Computed values

Calculations on the reaction O-H* + MoCl5 → O-MoCl4* + HCl at a full inhibitor layer of trichloro(propyl)silane (bound by Si(nPr)Cl3 + H* → SiC3H7Cl2* + HCl; 2.7 per nm²), less one molecule per cell, on a-Al₂O₃ slab with 7.2 surface OH per nm² (10 Pa gas pressure, 1.11 nm² cell) with transition-state theory on rev-vdW-DF2//r2SCAN+rVV10 (remark: not checked against measurements; one patch of a glass that a learned potential made; the slab has a lower form; with estimated vibrations) yield a log₁₀ of the net reaction rate per surface site (s⁻¹) at 250 °C, side reactions ignored of -0.1, a log₁₀ of the net reaction rate per surface site (s⁻¹) at 400 °C, side reactions ignored of -0.4 and a log₁₀ of the net reaction rate per surface site (s⁻¹) at 550 °C, side reactions ignored of -0.5.

Calculations on the reaction N-H* + SiCl4 → N-SiCl3* + HCl on non-crystalline Si₃N₄ with 4.3 surface NH₂ and 4.3 surface NH per square nanometer (10 Pa gas pressure, 1.16 nm² cell) with transition-state theory on HSE06-D3(BJ)//r2SCAN+rVV10 (remark: r2SCAN+rVV10 missed its lab check on sticking probabilities; includes a surface proton's move; its edge-sharing tetrahedra may be unusually reactive; one patch of a glass that a learned potential made; the adsorbed by-product has given its proton to another atom; the slab has a lower form) yield a log₁₀ of the net reaction rate per surface site (s⁻¹) at 150 °C, side reactions ignored of 4.0, a log₁₀ of the net reaction rate per surface site (s⁻¹) at 250 °C, side reactions ignored of 4.2, a log₁₀ of the net reaction rate per surface site (s⁻¹) at 350 °C, side reactions ignored of 3.9 and a log₁₀ of the net reaction rate per surface site (s⁻¹) at 450 °C, side reactions ignored of 3.5.